DFT results

With DFT (r2SCAN), we obtain for a F–vacancy defect pair (F_O–V_O) in monoclinic HfO2 [No. 14] (on the O site with 4 Hf neighbours at a mean 2.20 Å and the O site with 3 Hf neighbours at a mean 2.08 Å, net spin 0 μB at charge -1 and 1 μB at charge -2) (remark: a lower electronic state was found; one charge would lose its carrier to a band; such barriers missed their lab check, and real ones can be far lower) a classical activation energy for electron capture at charge -1, from the CC diagram of 0.23 eV.